Calculated properties

Task: estimate the r2SCAN+D3(BJ) result for AgAlGeSe3S (No. 1).
Answer: mean electron mass 0.24 electron masses

Q: What does PBEsol give for Pb4SSe2Te (No. 12) (remark: doubtful)?
A: The mean electron mass is 0.11 electron masses.

Task: estimate the PBEsol+U result for ordered Sn0.5Si0.5O2 (No. 20).
Answer: mean electron mass 0.55 electron masses

Task: estimate the r2SCAN result for ordered Ba0.5Sr0.5C2 (No. 2).
Answer: mean electron mass 0.53 electron masses

Q: What does r2SCAN give for Rb2PdF2Br2 (No. 25)?
A: The mean electron mass is 1.20 electron masses.

Q: What does LDA give for Ca2NBr (No. 160) (remark: doubtful)?
A: The mean electron mass is 0.87 electron masses.

Q: What does r2SCAN give for Cs4ZnSb2 (R-3m)?
A: The mean electron mass is 0.29 electron masses.

Task: estimate the r2SCAN result for Al2InGa2As5 (aluminum indium gallium arsenide) (No. 8).
Answer: mean electron mass 0.08 electron masses

Q: What does r2SCAN give for Ca3BAsO3 (No. 194)?
A: The mean electron mass is 0.29 electron masses.

Task: estimate the r2SCAN-L result for half-Heusler ZrCoAs.
Answer: mean electron mass 2.33 electron masses

Q: What does LDA+U give for BaAuO4 (barium gold oxide) (No. 2)?
A: The mean electron mass is 1.26 electron masses.

Task: estimate the PBEsol result for Ga3Al3Sb4As2 (P3m1) (remark: doubtful: the gap is so narrow that the bands may be inverted).
Answer: mean electron mass 0.07 electron masses

Q: What does PBEsol give for CsKAuAs (Ama2)?
A: The mean electron mass is 0.59 electron masses.

Task: estimate the PBEsol result for CsNa2BiBr6 (cesium sodium bismuth bromide) (No. 146).
Answer: mean electron mass 1.07 electron masses

Task: estimate the PBEsol result for Ba2ScAsO6 (Fm-3m).
Answer: mean electron mass 0.57 electron masses

Task: estimate the r2SCAN result for Al7P2As3Sb2 (No. 160).
Answer: mean electron mass 0.35 electron masses

Q: What does LDA (VWN) give for CaAgSeCl (No. 166)?
A: The mean electron mass is 0.29 electron masses.

Q: What does LDA give for HfZrSn2S8 (hafnium zirconium tin sulfide) (No. 8) (remark: doubtful)?
A: The mean electron mass is 0.57 electron masses.

Task: estimate the r2SCAN+D3(BJ) result for CsSrInCl6 (P312).
Answer: mean electron mass 0.85 electron masses

Task: estimate the WC result for K2RbSc3S6 (Cm) (remark: doubtful).
Answer: mean electron mass 0.80 electron masses

Q: What does mTASK give for AlAsSnSe (P3m1)?
A: The mean electron mass is 0.54 electron masses.

Task: estimate the r2SCAN result for NaIrS2 (sodium iridium sulfide) (No. 160).
Answer: mean electron mass 0.37 electron masses

Q: What does r2SCAN give for CaSc2ZrO6 (calcium scandium zirconium oxide) (No. 146)?
A: The mean electron mass is 3.02 electron masses.

Q: What does HSE06 give for MgZn2P2 (P-3m1)?
A: The mean electron mass is 0.22 electron masses.

Q: What does r2SCAN give for LiVSe3 (lithium vanadium selenide) (No. 8)?
A: The mean electron mass is 1.56 electron masses.

Task: estimate the SCAN result for MgPbZnSe3 (magnesium lead zinc selenide) (No. 156).
Answer: mean electron mass 0.62 electron masses

Q: What does PBEsol+U+D3(BJ)-ATM give for BeMgZn2Te4 (beryllium magnesium zinc telluride) (No. 111)?
A: The mean electron mass is 0.17 electron masses.

Q: What does rVV10 give for PCl3 (No. 173) (remark: doubtful)?
A: The mean electron mass is 2.37 electron masses.

Task: estimate the r2SCAN+rVV10 result for ordered WSe1.5Te0.5 (No. 44).
Answer: mean electron mass 0.46 electron masses

Task: estimate the r2SCAN result for ordered ZnS0.2Se0.8 (No. 82).
Answer: mean electron mass 0.14 electron masses

Q: What does PBEsol+D3(BJ) give for Mg3CdSTe3 (R3m)?
A: The mean electron mass is 0.17 electron masses.

Q: What does PBEsol give for Cd3Sc3Sb3SeS2 (No. 8)?
A: The mean electron mass is 0.20 electron masses.